First-principles data

Sn$_{2}$Bi$_{2}$Se$_{5}$ in P-3m1, trigonal; r²SCAN shifted to the HSE06 gap + SOC; n$_{o}$(589 nm): 4.94; refractive index n$_{c}$ at 589 nm: 5.47
TaSeS in P-3m1, trigonal; r²SCAN+rVV10; average partial charge on tantalum by Bader partitioning: 1.75 e; average partial charge on selenium by Bader partitioning: -0.79 e; average partial charge on sulfur by Bader partitioning: -0.96 e
SnSr$_{5}$Si$_{2}$ in I4/mcm, tetragonal; r2SCAN; mean Sr Bader volume: 23.6 Å^3; mean Sn Bader volume: 71.1 Å^3; mean Si Bader volume: 42.0 Å^3
monoclinic AgCl<sub>6</sub>Ir in #5; r²SCAN+rVV10; energy above the ground-state hull: 0.0 meV/atom; atomization energy per atom: 2.98 eV atom⁻¹; density: 4.52 g cm⁻³; ΔE$_{f}$ with SOC: -0.658 eV atom⁻¹
Pd$_{2}$YbAs$_{2}$ in I4/mmm, tetragonal; r2SCAN; cell volume per atom: 18.6 Å³/atom
Ga$_{2}$Pd$_{2}$Ca in P4/nmm, tetragonal; r2SCAN; Ca-3d N(E$_{F}$) per eV per Ca atom: 0.44; Pd-4d N(E$_{F}$) per eV per Pd atom: 0.26; Ga-4s N(E$_{F}$) per eV per Ga atom: 0.072; Ga-4p N(E$_{F}$) per eV per Ga atom: 0.63
GaCuV in I4mm, tetragonal; r2SCAN; average partial charge on vanadium by Bader partitioning: 0.72 e; average partial charge on copper by Bader partitioning: -0.43 e; average partial charge on gallium by Bader partitioning: -0.28 e
SnCdK$_{2}$Cl$_{6}$ in R3, rhombohedral; r²SCAN+rVV10; occupation n_3p per K atom: 6.0; centre of gravity of the occupied K 3p states with respect to the top of the valence band: -12.77 eV; occupation n_4d per Cd atom: 10; centre of gravity of the occupied Cd 4d states with respect to the top of the valence band: -7.85 eV; occupation n_5s per Sn atom: 1.9; centre of gravity of the occupied Sn 5s states with respect to the top of the valence band: -4.55 eV
Pt$_{2}$Pd$_{3}$Mn in Cmmm, orthorhombic; r2SCAN; occupation n_3d per Mn atom: 5.4; mean energy of the filled manganese 3d states measured from the Fermi level: -2.85 eV; occupation n_4d per Pd atom: 9.3; mean energy of the filled palladium 4d states measured from the Fermi level: -2.86 eV; occupation n_5d per Pt atom: 9.0; mean energy of the filled platinum 5d states measured from the Fermi level: -3.02 eV
ReTlKBr$_{6}$ in P-31c, trigonal; r²SCAN+rVV10; mean K Bader volume: 22.4 Å^3; mean Tl Bader volume: 33.7 Å^3; mean Re Bader volume: 15.1 Å^3; mean Br Bader volume: 38.7 Å^3
C$_{16}$H$_{18}$N$_{2}$O$_{3}$S in P-1, triclinic; r²SCAN + SOC; valence-band spin splitting Δ$_{v}$: 0.00 meV; linear-in-k valence-band spin-splitting parameter: 0.00 eV Å; conduction band spin-splitting energy: 0.00 meV; coefficient α of the linear-in-k spin splitting in the conduction band: 0.00 eV Å
monoclinic C7H3AgN2O2S in P2_1/c; r²SCAN+rVV10; calculated bandgap energy: 1.83 eV